DFT results

As2NbSc (space group R3m, no. 160) by r2SCAN => occupation n_4p per As atom 3.8, barycentre of the filled part of the As 4p band referenced to the Fermi energy -3.81 eV
Al2Sn4Y3 (space group C2/m, no. 12) by r2SCAN => occupation n_5p per Sn atom 2.9, barycentre of the filled part of the Sn 5p band referenced to the Fermi energy -2.77 eV